Co11PbSi4 (space group Pm-3m) / r2SCAN meta-GGA (remark: doubtful: the cell and its end members may not have kept one structure) / mixing energy relative to Co11Si5 and Co11Pb5 in the Pm-3m structure 111.4 meV per atom